Task: estimate the DFT-r2SCAN result for the (0001) surface of YCuSi [P63/mmc] (ending in half a plane of Y over CuSi).
Answer: change in distance of the outermost Y atoms from the slab midplane on relaxation -0.34 Å

Task: estimate the DFT-r2SCAN result for the (100) surface of SrNbO3 [Pnma] (ending in O over SrNbO).
Answer: change in distance of the outermost O atoms from the slab midplane on relaxation -0.30 Å

Task: estimate the DFT-r2SCAN result for the (10-1) Ca3Ge2P4 surface [P2_1/c, monoclinic] (Ge termination above GeP).
Answer: change in distance of the outermost Ge atoms from the slab midplane on relaxation -0.59 Å

Task: estimate the DFT-r2SCAN result for the (110) CsCl-type RuSi surface [Pm-3m, cubic] (RuSi termination above RuSi).
Answer: change in distance of the outermost Si atoms from the slab midplane on relaxation 0.04 Å and change in distance of the outermost Ru atoms from the slab midplane on relaxation -0.10 Å

Q: What does r2SCAN+rVV10 give for the (001) Sr3Se2S surface [Immm, orthorhombic] (Se termination above Sr)?
A: The change in distance of the outermost Se atoms from the slab midplane on relaxation is 0.00 Å.

Task: estimate the r2SCAN+rVV10 result for the (-111) surface of C7H9Cl4Hg2NO [P-1] (ending in H over H and H).
Answer: change in distance of the outermost H atoms from the slab midplane on relaxation -0.09 Å

Q: What does DFT-r2SCAN give for the (100) surface of PtGeSe [Pca21] (ending in GeSe over Pt)?
A: The change in distance of the outermost Se atoms from the slab midplane on relaxation is 0.10 Å and the change in distance of the outermost Ge atoms from the slab midplane on relaxation is -0.30 Å.

Task: estimate the DFT-r2SCAN result for the (001) beta-BeO surface (BeO termination above BeO).
Answer: change in distance of the outermost Be atoms from the slab midplane on relaxation -0.19 Å and change in distance of the outermost O atoms from the slab midplane on relaxation -0.02 Å